| Crystal | Space group | Functional | Density of states within about 0.4 eV of the Fermi energy [states/eV per atom] |
|---|---|---|---|
| LaY3Te4 | Cmmm | GGA-PBEsol | 0.613 |